Ni2SiO4 (space group No. 65); r2SCAN+U; formation energy -1.96 eV per atom; vs experiment: Ni2SiO4 (Pnma): formation enthalpy -335.85 kcal/mol (298 K)
Na2CdSe2 (space group No. 9); DFT-r2SCAN; formation energy -1.07 eV per atom
MnSiF7 (space group No. 4); r2SCAN+U+rVV10; formation energy -3.06 eV per atom
MnIr3Si (space group P4/nmm); DFT-PBE; formation energy -0.38 eV per atom
LaSi2 (space group No. 65); DFT-r2SCAN; formation energy -0.68 eV per atom; vs experiment: LaSi2 (I41/amd): formation enthalpy -183 kJ/mol (298 K)
Na4CO4 (space group No. 121); DFT-r2SCAN; formation energy -1.55 eV per atom
FeOBr (space group No. 14); r2SCAN+rVV10; formation energy -1.18 eV per atom
HoPd2Sb (space group No. 225); DFT-r2SCAN; formation energy -0.91 eV per atom
Hf4Co3As4 (space group No. 215), no spin; DFT-r2SCAN; formation energy -0.86 eV per atom
(C2NCl3)2(Cl2) (space group No. 12); r2SCAN+D4; formation energy 0.07 eV per atom
LiErTe2 (space group R-3m); optB86b-vdW; formation energy -1.31 eV per atom
CsAuBiAs (space group C2221); r2SCAN+rVV10; formation energy -0.32 eV per atom
CeCd3As3 (space group No. 194); DFT-r2SCAN; formation energy -0.65 eV per atom
Tl4InO2Br3 (space group No. 115); r2SCAN+rVV10; formation energy -1.02 eV per atom
Ti6AlSi (space group No. 187); DFT-r2SCAN; formation energy -0.38 eV per atom
BiHgO2I (space group Pbcn); r2SCAN+D4; formation energy -0.82 eV per atom